Computed values

Compound  Case  Functional  Remark  N_contacts/A for Al(film)–Nb(electrode) [per nm²]  Length of the shortest contact between aluminum in the film and niobium in the electrode [Å]  Average Al(film)–Nb(electrode) contact distance [Å]  N_contacts/A for Y(film)–Nb(electrode) [per nm²]  Length of the shortest contact between yttrium in the film and niobium in the electrode [Å]  Average Y(film)–Nb(electrode) contact distance [Å]
short-circuited NbN(111)/Al0.75Y0.25N(0001)/NbN(111) capacitor with a wurtzite film and Nb-terminated electrodes  single-domain film 8 cation planes thick, atomically sharp contacts, less abundant cation ordered in zigzag chains, rock-salt NbN strained to match the film, interface at the head of the polarization vector  r²SCAN+rVV10  not checked against measurements; the electrode is strained by up to 7.4%; an electrode reconstructed  24.2  2.97  3.14  8.1  3.26  3.28